First-principles data

formula  symmetry  system  theory  remark  lowest optical phonon frequency at Γ (imaginary shown as negative) [1/cm]
Ga4Al3NSb6  R3m  -  r²SCAN  -  -187.0
Pt3Mg  Cmmm  -  PET-OMat-S (machine-learned potential)  -  68.16
WAl2  Cmcm  P = 3 GPa  r²SCAN  -  132.1
RuCo2Ni2  R-3m  -  r²SCAN  -  81.43
Zn5GaSn  P4/mmm  -  PET-OMAD-S (machine-learned potential)  -  23.48
W2SO5  P4mm  ε_biax = +0.5% in the (110) plane  r²SCAN  doubtful: two programs disagree under PBEsol  -68.27
Ag2AsS3  Imm2  -4.5% biaxial strain in the (100) plane  HSE  doubtful: it relaxed to a cell whose proportions differ from the given one's by over 8%  39.84
SrHgSi  P6_3/mmc  -  GGA-PBEsol  -  49.18